Computed values

Experimentally, undoped InP (F-43m) has a band gap of 1.34 eV (298 K). MS1 gives an Ir-on-In substitution (IrIn) in ZB InP (1 out of 16) (remark: doubtful: the moment doesn't fit the electron count, so bands are partly filled on this k-mesh) a theoretical largest energy gap near the Fermi level of 0.421 eV and a theoretical energy of the lowest unoccupied state relative to the highest occupied state of 0.000 eV.
DFT-HSE06 gives an In-on-Cd substitution (InCd) (site 2 of 2) in tetragonal ordered Mg₀.₃₇₅Cd₀.₃₇₅Zn₀.₂₅Se [P-4] (1 out of 6) a theoretical largest energy gap near the Fermi level of 2.030 eV and a theoretical energy of the lowest unoccupied state relative to the highest occupied state of 0.000 eV.
DFT (LDA) predicts that rhombohedral GaAl₆P₄As₃ [R3m] has a theoretical largest energy gap near the Fermi level of 1.364 eV and a theoretical energy of the lowest unoccupied state relative to the highest occupied state of 1.364 eV.
PBEsol+D3 predicts that a neutral O vacancy (VO) (site 2 of 4) in triclinic CaB₂O₄ [P1] (calculated in a cell of 28 atoms) has a theoretical largest energy gap near the Fermi level of 4.268 eV and a theoretical energy of the lowest unoccupied state relative to the highest occupied state of 4.268 eV.